Computed values

| formula | space group | functional | remark | E_form [eV/atom] |
|---|---|---|---|---|
| monoclinic Ti3Ni3PtBi4 | Cm | BEEF-vdW | doubtful: it includes the strain energy of another functional's geometry | -0.24 |
| cubic Mn6FeGaO2 | Fm-3m | RPA@PBEsol | doubtful: it includes the strain energy of another functional's geometry | -0.43 |
| trigonal Ca2PbCl6 | P-31m | PET-OMat-S+D3(BJ) (machine-learned potential) | - | -2.26 |
| D022 NbAl3 | - | rSCAN | doubtful: it includes the strain energy of another functional's geometry | -0.49 |